DFT results

DFT (PBEsol) run on CaWO₄ (calcium tungsten oxide) in I4₁/a, Rh substitutional on W (Rh(W)), 12.5% Rh doping finished: computed maximum gap around the Fermi energy = 0.980 eV, computed energy gap between occupied and unoccupied states = 0.188 eV
OFR2 run on V₂Ru in P3̄m1 finished: computed band gap E_g = 0.0 eV
r2SCAN+SOC run on ScAg4 in I4/m finished: near-Fermi-level density of states (DOS, window half-width ≈ 0.2 eV) = 0.347 states/eV per atom
r2SCAN+D3(BJ) run on 3R-tantalum diselenide in R3m finished: length of lattice vector a = 3.447 angstrom, cell length c = 19.30 angstrom; vs experiment: a = 3.437 Å (3R)
HSE06 hybrid DFT run on InRhF₆ in R3̄, Ru substitutional on Rh (Ru(Rh)), substitution level 1/4 finished: computed maximum gap around the Fermi energy = 2.793 eV, computed energy gap between occupied and unoccupied states = 2.793 eV, cell spin magnetic moment = 1 μ_B, largest local spin magnetic moment μ_spin = 0.898 μ_B
DFT (PBEsol) run on ZrSi2 in C2/c, Ni substituting for Si (next to 2 Si and 6 Zr), 1 in 20 finished: ΔE_sub = 0.4 eV
BEEF-vdW run on AuAg₄, thin (110)-oriented layer, around 9 Å thick, {210} surface in the parent cubic setting, substitutional In on the outermost Ag sites (remark: doubtful) finished: near-Fermi-level density of states (DOS, window half-width ≈ 0.2 eV) = 0.334 states/eV per atom
DFT-LDA run on Ag₃In₄Sn in P3m1, Ga substitutional on In (Ga(In)) (next to 3 Ag and 9 In), substitution level 1/16 (remark: doubtful: it includes the strain energy of another functional's geometry) finished: ΔE_sub = 0.1 eV
M06-SX run on Ba2AlBiO6 in Fm-3m finished: computed band gap E_g = 2.1 eV
HSE06 hybrid DFT run on Pd2Au5Ag in Pbam, neutral Pd vacancy, 32-atom cell, from the pure elements (remark: doubtful: it includes the strain energy of another functional's geometry) finished: defect formation energy = 1.1 eV
EAM (force field) run on TaW2Mo8 in C2/m finished: mean atomic volume = 16 Å^3/atom
r2SCAN meta-GGA run on TlInSe(100) surface in C2/m, 10.8-Å-thick slab finished: mean nearest-neighbour distance = 2.980 angstrom, z_max − z_min of the slab's atomic positions = 8.889 angstrom, minimum nearest-neighbour distance = 2.883 angstrom
DFT-LDA run on ScBi₄SbTe₉ in Cm, isolated sheet, layer count 2 (remark: doubtful) finished: EA = 4.7 eV
DFT (PBEsol) run on Pd₁₂Ag₃Ge in P4/mmm, neutral Pd monovacancy (V(Pd)) (site 1 of 5), supercell of 32 atoms finished: near-Fermi-level density of states (DOS, window half-width ≈ 0.4 eV) = 0.935 states/eV per atom
TM run on Ga6Al2P5Sb3 in R3m, neutral Al vacancy (site 2 of 2), 48-atom cell finished: computed energy gap between occupied and unoccupied states = 0.000 eV
DFT (PBEsol) run on PbSnS₂ in R3̄m, neutral S antisite on the Sn site (S(Sn)), supercell of 32 atoms finished: computed energy gap between occupied and unoccupied states = 0.000 eV